Within r2SCAN+rVV10, triclinic C18H16FNO2S2 (space group No. 2) is found to have a mean atomic volume of 9.9 Å^3/atom.
Sr2PdPt3Si4 (space group P-4m2) was studied in r2SCAN, where its average QTAIM charge of Sr equals 1.40 e, its average QTAIM charge of Pd equals -0.66 e, its average QTAIM charge of Pt equals -1.62 e and its average QTAIM charge of Si equals 0.68 e.